ScBiGa4Al2N8 in Pm
functional: r2SCAN
CBM effective mass: 0.65 m_0

InGaAlSb3 in P3m1
functional: HSE06
computed largest energy gap near the Fermi level: 0.559 eV
computed highest occupied to lowest unoccupied eigenvalue gap: 0.559 eV

MgPbSSe in C2/m
functional: r²SCANh
computed band gap: 1.7 eV

Cd2HgSSe2(1 0 0) slab in Cmc2_1, 12.8 Å slab
functional: PET-MAD-S 1.6 (machine-learned potential)
γ_surf: 0.3 J/m²

YCuO3 in Pbcm
functional: MACE-MPA-0 (machine-learned potential)
lowest optical phonon frequency at Γ (imaginary shown as negative): 76.63 cm⁻¹

Al3Ga3P5As in P1
functional: PET-OMAD-S (machine-learned potential)
polycrystalline longitudinal sound velocity: 6.209 km s⁻¹
speed of sound (shear waves, polycrystal): 3.495 km s⁻¹
elastic-constant Debye temperature T_D: 421.7 K

Ca2MnSbO6 in C2/m, neutral interstitial H (H_{i}), periodic cell with 40 atoms
functional: r²SCAN+rVV10
remark: not the ground state
net spin magnetisation per cell: 17 Bohr magnetons
largest on-site spin moment: 3.713 Bohr magnetons

Ga6As5Sb in Cm
functional: r2SCAN
average volume per atom: 24 Å³/atom

Ti2Ni3Cu3(10-10) slab in R32, 3.9 Å slab
functional: HSE06
density of states N(E) averaged over approximately E_F ± 0.2 eV: 0.392 states/eV per atom

W2Mo7Pt3 in Pm, Mo-site Ti (Ti_{Mo}) (site 3 of 4), 1 out of 14
functional: r2SCAN
density of states N(E) averaged over approximately E_F ± 0.4 eV: 0.820 states/eV per atom

CaIr2SiGe in P4/nmm
functional: PBEsol
ΔH_f: -0.8 eV/atom

cubic cesium cadmium chloride in Pm-3m, neutral missing Cd atom (V_{Cd}), periodic cell with 40 atoms
functional: r2SCAN
average outward displacement of the defect's nearest neighbors: 0.167 Å
max. displacement of host atoms: 0.167 Å

Ba2CaRuO6(1 1 0) slab in Fm-3m, 8.8 Å slab
functional: HISS
remark: not the ground state; doubtful: this k-mesh is coarse for a metal
E_vac − E_F: 5.5 eV

hafnium lead carbide MAX phase, C-site P (P_{C}), 1 out of 8
functional: r²SCAN+SOC
density of states N(E) averaged over approximately E_F ± 0.4 eV: 0.381 states/eV per atom

PtAl4Ga in P4/mmm
functional: HSE06
bulk elastic modulus: 104 GPa

SrGeTeO6(11-20) slab in P312, 10.2 Å slab
functional: r2SCAN
γ_surf: 1.3 J/m²

ZrRu2Sn in Fm-3m, Sn-site In (In_{Sn}), 1 out of 8
functional: HSE06
ΔE_sub: 0.7 eV

potassium permanganate in Pnma
functional: PBEsol
computed E_g (direct): 2.057 eV

MgAg3ZnGa in P2_1/m
functional: PBEsol
remark: without LO-TO splitting
top zone-centre optical mode: 247 cm⁻¹

LaBiAl2O6 in Imm2, O-site P (P_{O}) (site 2 of 3), P doping level: 4.17%
functional: HSE06
remark: doubtful
computed highest occupied to lowest unoccupied eigenvalue gap: 0.900 eV

Ca2Rh in I4/mcm, neutral missing Ca atom (V_{Ca}), periodic cell with 24 atoms
functional: r2SCAN
average outward displacement of the defect's nearest neighbors: 0.099 Å
max. displacement of host atoms: 0.522 Å

Ta4VCrFe2 in P4/mmm
functional: PET-OMat-S (machine-learned potential)
bulk elastic modulus: 210 GPa

HfNbWC3(11-20) slab in P3m1, 7.9 Å slab
functional: PBEsol
γ_surf: 3.3 J/m²

ordered Cd0.625Hg0.25Zn0.125S in P1, neutral Hg on the Cd site (Hg_{Cd}) (site 3 of 5), 32-atom supercell, elemental reference states
functional: HSE06
formation energy E_f: 1.1 eV

Zr3NbSe8 in R-3m
functional: rev-vdW-DF2
average volume per atom: 25 Å³/atom

RhIr3 in Fmmm
functional: MACE-MPA-0 (machine-learned potential)
G_H: 213.8 GPa
Hill Young's modulus E_H: 545.7 GPa
c11: 637.4 GPa
c12: 288.9 GPa
c13: 290.8 GPa
c33: 640.5 GPa

MgCuSb in Cmc2_1, Sb-site Bi (Bi_{Sb}), 1 out of 8
functional: r2SCAN
lattice constant a: 4.353 Å
lattice constant b: 7.532 Å
unit-cell edge length c: 7.218 Å
average of the 10 shortest interatomic distances from the doping site: 2.965 Å
volume change per atom: 1.062 %

Rh4Ni3Ag in P-4m2
functional: MACE-MPA-0 (machine-learned potential)
average volume per atom: 13 Å³/atom

Mg5Zn4 in I4/mmm, (100) surface, 4.4 Å film
functional: r2SCAN
γ_surf: 0.8 J/m²

Hf4Te5S3 in Cm
functional: PET-MAD-S 1.6 (machine-learned potential)
remark: doubtful: it includes the strain energy of another functional's geometry
ΔH_f: -1.3 eV/atom

V6CrOsRu4 in Immm
functional: PET-OMat-S (machine-learned potential)
G_H: 100.4 GPa
Hill Young's modulus E_H: 264.6 GPa
highest Gamma-point phonon wavenumber of the calculated cell: 292.5 cm⁻¹
energy relative to the composition-weighted average of V6CrRu5 and V6CrOs5 in their Immm forms: -2.792 meV atom⁻¹
Poisson's ratio ν_H in the Hill approximation: 0.318
polycrystalline longitudinal sound velocity: 6.183 km s⁻¹

FrNa2Bi, (010) film, thickness ≈ 8 Å, indices referred to the ordered cell
functional: PBEsol
ionization potential (IP): 2.8 eV